Calculated properties

Q: What does r²SCAN+rVV10 give for an Al atom (bonded to 3 I, and to 3 O of the surface) of intact adsorbed AlI3 on hydroxyl-covered (0001) face of alpha-Al2O3 bearing 15.3 bridged OH groups per square nanometre (surface concentration Γ = 0.73 nm⁻²)?
A: The minimum Al–I bond length is 2.67 Å, the max. Al-I bond distance is 2.79 Å, the shortest adsorbate–surface Al–O distance is 1.97 Å, the longest Al–O bond length to the surface is 1.99 Å and the vertical distance above the highest heavy atom of the adsorbate-free surface is 1.4 Å.